DFT results

| formula | symmetry | system | functional | result | measured |
|---|---|---|---|---|---|
| B20 NiSi | P213 | (001) face, film thickness 6.8 Å | LDA | density of states N(E) averaged over approximately EF ± 0.2 eV 0.362 states/eV per atom | - |
| fluorite-type Al2Cu | Fm-3m | - | SevenNet-l3i5 (machine-learned potential) | ΔHf -0.20 eV atom⁻¹ | Al2Cu (θ, I4/mcm): formation enthalpy -40.2 kJ/mol |
| rhombohedral GaInO3 | R-3 | (0001) face, film thickness 18.8 Å | r²SCAN | surface energy 1.33 J/m2 | - |
| monoclinic BiSb3Se3Te3 | Cm | freestanding sheet, layer number N = 1 | PBE+D3(BJ) | energy of cleavage 0.43 J/m2 | - |